First-principles data

Q: What does DFT (PBEsol) give for WNbO4 (Cmmm)?
A: The D(E) averaged from about 0.2 eV below to about 0.2 eV above EF is 0.488 states/eV per atom.

Task: estimate the DFT (PBEsol) result for Ta2NbPAs2 (Pm).
Answer: D(E) averaged from about 0.2 eV below to about 0.2 eV above EF 0.424 states/eV per atom

Task: estimate the DFT (PBEsol) result for ZnLi3 (Fm-3m) (cell parameters taken from Li3Au).
Answer: D(E) averaged from about 0.2 eV below to about 0.2 eV above EF 0.443 states/eV per atom, Fermi-surface average of vF 7.526 10⁵ m/s, Voigt–Reuss–Hill shear modulus 10.40 GPa, VRH-averaged elastic modulus E 28.04 GPa, elastic stiffness c11 34.02 GPa and elastic stiffness c12 29.03 GPa

Q: What does DFT (PBEsol) give for Mo2TaCN2 (Cm) (+1.6% biaxial strain parallel to (100))?
A: The D(E) averaged from about 0.2 eV below to about 0.2 eV above EF is 0.298 states/eV per atom, the strain energy Es is 11.66 meV atom⁻¹ and the ⟨σ∥⟩ (tension positive) is 11.18 GPa.

Task: estimate the DFT (PBEsol) result for NiCu (Cmmm) (remark: doubtful).
Answer: D(E) averaged from about 0.2 eV below to about 0.2 eV above EF 0.874 states/eV per atom

Task: estimate the LAK result for Nb2ZrN3 (P-3m1).
Answer: D(E) averaged from about 0.2 eV below to about 0.2 eV above EF 0.411 states/eV per atom

Task: estimate the PBE+SOC result for Sn5Si2C (P3m1).
Answer: D(E) averaged from about 0.2 eV below to about 0.2 eV above EF 0.301 states/eV per atom

Task: estimate the DFT (PBE) result for MnMg7 (Fm-3m) (cell parameters taken from Mg7Ti).
Answer: D(E) averaged from about 0.2 eV below to about 0.2 eV above EF 0.685 states/eV per atom, spin polarisation of the electronic states near the Fermi level -37.39 % and highest spin magnetic moment among all atomic sites 3.779 Bohr magnetons

Q: What does WC give for CoSe (P6_3/mmc) (external pressure of 3 GPa)?
A: The D(E) averaged from about 0.2 eV below to about 0.2 eV above EF is 1.001 states/eV per atom and the Fermi-surface average of vF is 3.454 10⁵ m/s.

Task: estimate the DFT (PBEsol) result for Al3P2As (P-3m1) (+2% biaxial strain in the (0001) plane).
Answer: D(E) averaged from about 0.2 eV below to about 0.2 eV above EF 0.335 states/eV per atom, strain energy Es 6.447 meV atom⁻¹ and ⟨σ∥⟩ (tension positive) 3.056 GPa

Task: estimate the PBE+D3(BJ) result for SbVSe4 (P3m1).
Answer: D(E) averaged from about 0.2 eV below to about 0.2 eV above EF 0.578 states/eV per atom, spin polarisation of the electronic states near the Fermi level 41.58 % and highest spin magnetic moment among all atomic sites 1.295 Bohr magnetons

Task: estimate the WC result for Cu2LiAgTe2 (P-3m1) (cell parameters taken from NaLiCu2Te2).
Answer: D(E) averaged from about 0.2 eV below to about 0.2 eV above EF 0.092 states/eV per atom

Task: estimate the DFT (PBEsol) result for NiPt3Co2 (C2/m).
Answer: D(E) averaged from about 0.2 eV below to about 0.2 eV above EF 1.094 states/eV per atom, spin polarisation of the electronic states near the Fermi level -63.78 % and highest spin magnetic moment among all atomic sites 1.865 Bohr magnetons

Q: What does BLYP give for Co2OS (P-6m2) (external pressure of 2.5 GPa) (remark: doubtful)?
A: The D(E) averaged from about 0.2 eV below to about 0.2 eV above EF is 0.781 states/eV per atom.

Q: What does RPBE give for a two-dimensional structure of Mo2TiS6 (cell parameters taken from TiSn2S6)?
A: The D(E) averaged from about 0.2 eV below to about 0.2 eV above EF is 0.502 states/eV per atom.

Task: estimate the DFT (PBEsol) result for HfCoSi (F-43m) (-2.25% biaxial strain in the (110) plane).
Answer: D(E) averaged from about 0.2 eV below to about 0.2 eV above EF 1.517 states/eV per atom, Fermi-surface average of vF 1.693 10⁵ m/s, spin polarisation of the electronic states near the Fermi level -16.74 %, highest spin magnetic moment among all atomic sites 0.313 Bohr magnetons, strain energy Es 12.15 meV atom⁻¹ and ⟨σ∥⟩ (tension positive) -5.576 GPa

Q: What does WC give for ZrS (P4/nmm)?
A: The D(E) averaged from about 0.2 eV below to about 0.2 eV above EF is 0.638 states/eV per atom and the Fermi-surface average of vF is 5.121 10⁵ m/s.

Q: What does DFT (PBEsol) give for Si4GeC3 (P-43m) (uniaxial [111] strain of +0.5%) (remark: doubtful)?
A: The D(E) averaged from about 0.2 eV below to about 0.2 eV above EF is 0.115 states/eV per atom.

Task: estimate the LAK result for Ag3Cu3Sn2 (Pm) (+2% uniaxial strain along [001]).
Answer: D(E) averaged from about 0.2 eV below to about 0.2 eV above EF 0.248 states/eV per atom

Q: What does PBE+D3(BJ) give for Ag2H2PCl (Amm2) (external pressure of 12 GPa)?
A: The D(E) averaged from about 0.2 eV below to about 0.2 eV above EF is 0.064 states/eV per atom.

Q: What does DFT-LDA give for Co3ScC (Pm-3m) (remark: doubtful)?
A: The D(E) averaged from about 0.2 eV below to about 0.2 eV above EF is 0.304 states/eV per atom.

Task: estimate the MS2 result for Cu3Au-type SnPt3.
Answer: D(E) averaged from about 0.2 eV below to about 0.2 eV above EF 0.301 states/eV per atom and Fermi-surface average of vF 3.271 10⁵ m/s

Q: What does DFT (PBE) give for Fe3Ni3C2 (C2) (-1.5% uniaxial strain along [001])?
A: The D(E) averaged from about 0.2 eV below to about 0.2 eV above EF is 0.727 states/eV per atom, the spin polarisation of the electronic states near the Fermi level is -31.44 % and the highest spin magnetic moment among all atomic sites is 2.202 Bohr magnetons.

Task: estimate the DFT (r2SCAN) result for Ni3S2 (R32) (+3% biaxial strain in the (0001) plane).
Answer: D(E) averaged from about 0.2 eV below to about 0.2 eV above EF 0.424 states/eV per atom, strain energy Es 20.20 meV atom⁻¹ and ⟨σ∥⟩ (tension positive) 7.660 GPa

Experiment gives unstrained Fe2O3 (α, R-3c) an ordered moment of 4.9 μB (for Fe, 4.2 K).
Q: What does DFT (PBE) give for Fe2O3 (R-3c) (uniaxial [1-100] strain of +1.5%)?
A: The D(E) averaged from about 0.2 eV below to about 0.2 eV above EF is 0.702 states/eV per atom, the spin polarisation of the electronic states near the Fermi level is -98.17 %, the highest spin magnetic moment among all atomic sites is 0.864 Bohr magnetons, the strain energy Es is -0.313 meV atom⁻¹ and the longitudinal stress in uniaxial tension (+) or compression (−) is 1.644 GPa.

Task: estimate the LAK result for Pb3C2Ge (P3m1) (+1.5% biaxial strain parallel to (0001)).
Answer: D(E) averaged from about 0.2 eV below to about 0.2 eV above EF 0.228 states/eV per atom

Q: What does DFT-LDA give for TiVO4 (I-4m2) (-3% biaxial strain in the (110) plane)?
A: The D(E) averaged from about 0.2 eV below to about 0.2 eV above EF is 0.517 states/eV per atom, the spin polarisation of the electronic states near the Fermi level is 85.72 % and the highest spin magnetic moment among all atomic sites is 0.798 Bohr magnetons.

Task: estimate the LAK result for V4CN3 (P3m1) (uniaxial [11-20] strain of -0.75%).
Answer: D(E) averaged from about 0.2 eV below to about 0.2 eV above EF 0.632 states/eV per atom

Q: What does rev-vdW-DF2 give for a sheet of Zr2TaNbS4Se4 (-0.75% biaxial strain in its plane) (remark: doubtful)?
A: The D(E) averaged from about 0.2 eV below to about 0.2 eV above EF is 0.467 states/eV per atom.

Task: estimate the PW91 result for NiRu (P4/mmm).
Answer: D(E) averaged from about 0.2 eV below to about 0.2 eV above EF 1.390 states/eV per atom and Fermi-surface average of vF 3.726 10⁵ m/s

Task: estimate the WC result for LaPt3Ga2 (P6/mmm).
Answer: D(E) averaged from about 0.2 eV below to about 0.2 eV above EF 0.357 states/eV per atom

Task: estimate the DFT (r2SCAN) result for B2 AlIr (uniaxial [111] strain of -1%) (remark: doubtful).
Answer: D(E) averaged from about 0.2 eV below to about 0.2 eV above EF 0.212 states/eV per atom